First-principles data

Q: What does r2SCAN-L give for Cu₄Ca₂SeS₃ [Cm]?
A: The hole mass (harmonic mean over directions) is 0.476 m_e.